Simulation summary

ScYAl2O6 (I-42m) by DFT (PBEsol) -> hole conductivity effective mass (directional harmonic mean) 1.043 m₀
InSbSeTe2, two-dimensional (2D) nanosheet, keeping the BiSbSeTe2 lattice by DFT (PBE) (remark: doubtful) -> E_vac − E_CBM 4.88 eV